First-principles data

| Compound | Space group | Functional | Result |
|---|---|---|---|
| MnMgSi₂N₄ | Pc, monoclinic | PBE | magnetic moment 0.00 μB per atom |
| tin(IV) selenite | Pa-3, cubic | r2SCAN | ΔEf -1.14 eV per atom |
| AuGaTe2 | I-42d | r2SCAN | crystal density 7.20 g/cm³; cohesion energy 2.97 eV per atom |
| IrO(OH) | Pmn21 | r2SCAN+U | ΔEf -0.89 eV per atom |